{"compound": "BiSrNa", "space_group": "F-43m, #216", "method": "DFT-PBEsol", "computed minimum direct band gap [eV]": 0.974}
{"compound": "CaMgGe2Al", "space_group": "I-4m2", "method": "hybrid DFT (HSE06)", "computed band gap [eV]": 0.00}
{"compound": "ScYC", "space_group": "P2/m, #10", "method": "DFT-PBEsol", "average volume per atom [Å³ per atom]": 19.8}
{"compound": "RbNaZnS2", "space_group": "C2/c", "system": "+1.8% shear strain between [010] and [100]", "method": "RS-DDH+SOC", "computed band gap [eV]": 4.23}
{"compound": "YPt2Au3", "space_group": "Imm2", "method": "DFT (r2SCAN)", "a-axis lattice constant [angstrom]": 5.385, "b-axis lattice constant [angstrom]": 5.459, "cell parameter along the c axis [angstrom]": 7.581, "crystallographic density Dx [g/cc]": 15.95, "average nearest-neighbour interatomic distance [angstrom]": 2.829}
{"compound": "MgSiSb2", "space_group": "Pna21, #33", "method": "MACE-MPA-0 (machine-learned potential)", "average volume per atom [Å³ per atom]": 31.1}
{"compound": "MoHf3N", "space_group": "Pm-3m, #221", "method": "DFT-PBEsol", "near-Fermi-level density of states (DOS, window half-width ≈ 0.2 eV) [states/eV per atom]": 0.570, "GH [GPa]": 86.80, "polycrystalline Young's modulus (Hill) [GPa]": 225.8, "c11 [GPa]": 282.2, "c12 [GPa]": 142.2, "c44 [GPa]": 100.3}
{"compound": "aluminum nitride", "space_group": "F-43m, #216", "system": "under uniaxial strain of -2% in the [110] direction", "method": "AM05", "computed band gap [eV]": 3.05, "observed": "unstrained AlN (zincblende, F-43m): band gap 5.34 eV"}
{"compound": "CsKIn2Pb2", "space_group": "P4mm", "method": "r2SCAN+rVV10", "average volume per atom [Å³ per atom]": 36.9}
{"compound": "BeZn2Se2Te", "space_group": "P3m1", "method": "rMS-RPBEl", "average volume per atom [Å³ per atom]": 23.3}
{"compound": "La2B", "space_group": "R-3m, #166", "method": "DFT-PBEsol", "crystallographic density Dx [g/cc]": 5.752, "average nearest-neighbour interatomic distance [angstrom]": 2.672, "a-axis lattice constant [angstrom]": 3.842, "cell parameter along the c axis [angstrom]": 19.55, "⟨dNN⟩ (La site, 3-fold coordination) [angstrom]": 2.672}
{"compound": "La3Tl3S3TeSe2", "space_group": "Cm", "method": "evGW@r2SCAN", "computed band gap [eV]": 3.21}
{"compound": "ordered SrSn2Te2.5S0.5", "space_group": "C2/m, #12", "method": "DFT (r2SCAN)", "remark": "doubtful: the cells may differ in a second way, such as a distortion that only some of them made, so their differences needn't come from the stated change", "average ε∞": 19.25}
{"compound": "WTiGeSi3", "space_group": "C2, #5", "method": "AM05", "near-Fermi-level density of states (DOS, window half-width ≈ 0.2 eV) [states/eV per atom]": 0.350}
{"compound": "Pd2P4S5O7", "space_group": "P1", "method": "hybrid DFT (HSE06)", "formation energy from the elements [eV atom⁻¹]": -1.19}
{"compound": "SrHfO3", "space_group": "R-3", "method": "DFT-PBEsol", "lowest Γ-point phonon frequency excluding acoustic modes (imaginary reported as negative) [1/cm]": 113.9, "average ε∞": 3.940, "static refractive index n(0) averaged over directions": 1.985, "optical birefringence (extraordinary minus ordinary)": -0.098}